First-principles data

We ran ωB97X on Pb$_4$SSe$_2$Te (space group P4/mmm) ((001)-plane biaxial strain: -0.5%) and found that its calculated smallest direct gap is 4.173 eV.
When the calcium cadmium bromide Ca$_2$CdBr$_6$ (space group C2/m) is calculated with HSE06+D3(BJ), the hole mass (harmonic mean over directions) is 0.828 m_e, the shear modulus (Hill average) is 10.05 GPa, the Young's modulus (Hill average) is 25.79 GPa, the highest zone-centre vibration of the computed cell is 245.9 cm⁻¹ and the Poisson's ratio (Hill average) is 0.283.
We ran PET-OMat-S (machine-learned potential) on the cesium erbium sulfide CsErS$_2$ (space group R$\bar{3}$m) ((0001)-plane biaxial strain: +2.4%) and found that its volume is 29.9 Å³/atom.
We ran PET-OMat-S (machine-learned potential) on Mn4Pd (space group I4/mmm) (remark: not the ground state) and found that its volume is 11.9 Å³/atom.
When the Rh-Ga-Al-Sn compound Rh$_4$GaAlSn$_2$ (space group Pmmm) is calculated with r2SCAN, the bulk modulus is 185 GPa.
We ran r2SCAN on the Cr-Mn-In compound Cr$_3$MnIn$_2$ (space group P4mm) (remark: doubtful) and found that its lowest optical phonon at the zone centre (negative if imaginary) is 87.22 cm⁻¹.
We ran HSE06 on BGa$_2$InN$_4$ (space group R3m) (remark: without LO-TO splitting) and found that its top optical phonon is 1158 cm-1.
We ran LDA on Ba$_2$Ga$_4$Se$_5$Te$_3$ (space group Pm) and found that its energy of formation is -0.95 eV/atom.
When the francium sodium bromide FrNa$_4$Br$_5$ (space group Immm) is calculated with mBEEF, the energy of formation is -1.80 eV/atom.
We ran SG4 on the La-Rh-Zn compound La$_3$RhZn$_2$ (space group P4/mmm) and found that its volume is 24.1 Å³/atom.
We ran SCAN on the sodium aluminum iodide Na$_2$AlI$_3$ (space group Immm) and found that its volume is 34.6 Å³/atom.
We ran PET-MAD-S 1.6 (machine-learned potential) on ZrNbSb (space group I4/mmm) and found that its volume is 21.1 Å³/atom.
We ran EAM (force field) on the Ag-Cu-Al compound AgCuAl$_2$ (space group Cm) (remark: doubtful: it relaxed to a cell whose proportions differ from the given one's by over 8%; without LO-TO splitting) and found that its top optical phonon is 290 cm-1.
When AsBa$_4$BrCl$_4$ (space group Cm) is calculated with PBEsol, the bulk modulus is 24 GPa.
We ran HSE06 on the rubidium gallium aluminum oxide Rb$_2$GaAlO$_4$ (space group I$\bar{4}$) and found that its calculated band gap is 5.34 eV.
When CaMgLi (space group I4mm) is calculated with PBEsol, the elastic Debye temperature is 330.0 K.